DFT results

silver(III) oxide in Fdd2, Ag-site Ir, 1 in 12 by HSE (remark: doubtful: it relaxed to a cell whose proportions differ from the given one's by over 8%) → calculated max. energy gap near E_F 0.879 eV, calculated E_LUMO − E_HOMO 0.879 eV
Li₇TaO₆ in R3 by DD-RSH-CAM → calculated max. energy gap near E_F 7.782 eV, calculated E_LUMO − E_HOMO 7.782 eV
Fe2Ni5 in C2/c, (001) surface, 12.7 Å film by HSE → calculated bandgap 0.0 eV
Na2InRhSe4 in P2/m by GGA-PBEsol → average volume per atom 22 Å3/atom
ScCuOS in P4/nmm by r²SCAN → average volume per atom 14 Å3/atom
Hf₂C in R3̄m by GGA-PBEsol → average volume per atom 16 Å3/atom
Hf2S3 in C2/m, (010) surface, 21.2 Å film by SG4 (remark: doubtful: it includes the strain energy of another functional's geometry) → surface energy γ 0.7 J/m^2
Rh₂CoAl₄ in P4/mmm, Rh-site Ir (site 1 of 2), 1 in 8 by PBEsol+DMFT → long-time d-shell moment in the paramagnet (maximum over sites) 0.270 Bohr magnetons, highest instantaneous on-site magnetic moment of the d electrons 1.381 Bohr magnetons